Simulation summary

formula, system, method, remark, IIR per cell (E ⊥ surface) [km/mol]
(101) surface of α-cristobalite SiO2 with 4.9 Q³ silanols/nm², "band of the C-H stretch of CH bonded to two C and Ru (the lower in wavenumber of 2 such; 3 modes per cell) at the reacting site after the step Ru(chd)(CO)3 → Ru(chd)(CO)2* + CO (chd = 1,3-cyclohexadiene), 1.6 nm² cell", rev-vdW-DF2, not checked against measurements; the product may have lower forms, 12